According to optB88-vdW, Ir substituting for Nb in CrB-type NbB in Cmcm (1 in 14) has an electronic density of states near the Fermi level (within about 0.4 eV) of 0.335 states/eV per atom.
At the LAK level, SnSiGe2 in R3m shows an electronic density of states near the Fermi level (within about 0.4 eV) of 0.035 states/eV per atom.